With r²SCAN+rVV10, we obtain for the reaction O-H* + Ta(NMe2)5 → O-Ta(NMe2)4* + HNMe2 (first ligand exchange) on amorphous SiO₂ surface with 4.1 OH groups per square nanometer (periodic cell with a 1.45 nm² cross section) (remark: one patch of a glass that a learned potential made) a calculated gap of the thin slab with its surface states (before the step) of 6.21 eV, a calculated gap of the thin slab with its surface states (at the transition state) of 3.33 eV and a calculated gap of the thin slab with its surface states (after the step, with any gaseous product gone) of 3.33 eV.